Calculated properties

Formula; Symmetry; Case; Functional; Remark; Result
In3Al3N5Sb; Cm, no. 8; -; DFT-r2SCAN; -; ΔHf -0.49 eV/atom
V3S2Se3Te; Cm; -; DFT (LDA); -; "density of electronic states g(E) within roughly 0.4 eV on either side of the Fermi level 0.625 states/eV per atom; electron spin polarization in an energy window around EF -14.39 %; largest on-site spin moment 0.725 μ_B"
SnGe4Si7; P3m1, no. 156; -; PET-OMat-S (machine-learned potential); -; "C44 41.75 GPa; isotropic Poisson ratio (VRH) 0.227; Vickers hardness (empirical model) 7.101 GPa; aggregate compressional wave velocity VP 5.986 km s⁻¹; polycrystalline shear wave velocity 3.556 km s⁻¹; ΘD (elastic) 415.0 K"
half-Heusler TaFeSb; -; +0.8% biaxial strain parallel to (111); PET-OMat-S (machine-learned potential); -; volume 17.7 Å³ per atom
Pb2CdTeO6; Fm-3m, no. 225; -; DFT-r2SCAN; doubtful; harmonic mean of the directional hole effective masses 1.723 mₑ
Mg4Se3O; P-43m, no. 215; -; DFT (LDA); -; calculated direct band gap 1.186 eV
SrNiF6; R-3m; -; r2SCANh; -; calculated direct band gap 3.469 eV
Ca2ZnGa3Al4; P-4m2, no. 115; -; PET-OMAD-S (machine-learned potential); -; frequency of the lowest Γ-point optical mode (negative values denote imaginary frequencies) 39.94 1/cm
Nb3Ir2NiZnAl2; Amm2, no. 38; -; DFT-r2SCAN; -; mean free path of electrons at room temperature 4.299 nm
Li2AlGaI8; C2, no. 5; -; PET-OMat-S (machine-learned potential); -; "Voigt–Reuss–Hill shear modulus 2.43 GPa; isotropic Young's modulus in the Voigt–Reuss–Hill (VRH) scheme 6.01 GPa; frequency of the highest optical mode at Γ in the computed cell 329.4 1/cm; ΔE_mix vs. I-4 LiGaI4 and I-4 LiAlI4 0.005 meV per atom; isotropic Poisson ratio (VRH) 0.235; aggregate compressional wave velocity VP 1.423 km s⁻¹"
Mn3FeAl4; P4/mmm, no. 123; -1.5% biaxial strain parallel to (110); DFT-PBEsol; -; volume 12.0 Å³ per atom
CClN; Pmmn, no. 59; pressurized to 6 GPa; r2SCAN+D3(BJ); -; calculated direct band gap 5.862 eV
Na3ScCl6; R-3, no. 148; -; DFT-r2SCAN; -; εs 6.6
HfSnS4; P3m1, no. 156; -1.5% biaxial strain parallel to (0001); r2SCAN+D3(BJ); -; volume 22.2 Å³ per atom
Al2PtPd; P4/mmm; -; optB88-vdW; -; volume 14.9 Å³ per atom
W2TiMoSe8; Pmm2, no. 25; -; GFN1-xTB (tight binding); doubtful: it relaxed to a cell whose proportions differ from the given one's by over 8%; density of electronic states g(E) within roughly 0.4 eV on either side of the Fermi level 0.429 states/eV per atom
FrPtCl6; R-3m, no. 166; -; DFT-PBEsol; -; volume 29.5 Å³ per atom
NaScTe2; R-3m, no. 166; -; PET-OMat-S (machine-learned potential); -; bulk modulus B0 32 GPa
TiCu3; P6_3/mmc, no. 194; -; DFT-HSE06; -; density of electronic states g(E) within roughly 0.2 eV on either side of the Fermi level 0.654 states/eV per atom
ZrNbAs; I4/mmm; -0.8% biaxial strain in the (001) plane; PET-OMAD-S (machine-learned potential); without LO-TO splitting; highest optical phonon frequency at Γ 262 1/cm
Ba2AlAsO6; Fm-3m; -; DFT-r2SCAN; -; volume 11.8 Å³ per atom
Ag3SF; R3; -; PBEsol+D3; -; ΔHf -0.44 eV/atom
RhPt2Sn; P4/mmm, no. 123; -; DFT-PBEsol; -; "C13 176.9 GPa; C33 336.5 GPa; C44 104.6 GPa; isotropic Poisson ratio (VRH) 0.320; aggregate compressional wave velocity VP 4.706 km s⁻¹; polycrystalline shear wave velocity 2.422 km s⁻¹"
Hg3STeSe; P2_1, no. 4; -; DFT-r2SCAN; -; "avg. distance from Se to its 4 NNs 2.688 angstrom; avg. distance from Te to its 4 NNs 2.832 angstrom"